A Sn substitutional on Ga (Sn_Ga) in Al3GaZn4Y2 [P-4m2, No. 115] (1 of 4 replaced) was studied in r2SCAN+SOC (remark: doubtful: it includes the strain energy of another functional's geometry), where its ΔE_sub equals 0.5 eV. Within HSE06, In4RhIr3(100) [I4/mmm, No. 139] (t_film = 6.9 Å) is found to have a DOS near EF (about ±0.2 eV) of 0.400 states/eV per atom. Within HISS, the (100) surface of MgLa2Y [C2/m] (5.2 Å film) (remark: doubtful: it includes the strain energy of another functional's geometry) is found to have an E_surf of 0.8 J m-2. Bi substituting for S in Ag2CdSnS4 [I-42m] (1 in 16) was studied in TM, where its calculated gap between the highest occupied and lowest unoccupied levels equals 0.000 eV.